{"formula": "Ge substituted for one Si atom in the top plane of the Si-terminated C49-TiSi₂(021) surface", "case": "b the longest axis and a the shortest", "xc": "BEEF-vdW on rescaled rev-vdW-DF2 geometries", "remark": "the same calculation in rev-vdW-DF2 missed its lab check on pure metals; the real surface would probably be partly covered by its own adatoms", "substitution energy (Ge taken from solid Ge, Si returned to solid Si) [eV]": -0.31, "segregation energy (from the like site 5.4 Å deep, negative if this site is favored) [eV]": -0.69}